Simulation summary

## ZrAs2(001) slab (Pnma), film thickness 4.5 Å
DFT (PBEsol) results
surface formation energy: 1.24 J m-2

## Cd3SeTe2(010) slab (Imm2), film thickness 13.5 Å
r2SCAN meta-GGA results
surface formation energy: 0.26 J m-2

## SrCaSi (Pnma), (001) surface, 9.1 Å film
r2SCAN+D4+SOC results
remark: doubtful: it includes the strain energy of another functional's geometry
surface formation energy: 0.71 J m-2

## OsSbSe (P21/c), (100) surface, 11.7 Å film
SCAN results
remark: doubtful: it includes the strain energy of another functional's geometry
surface formation energy: 1.35 J m-2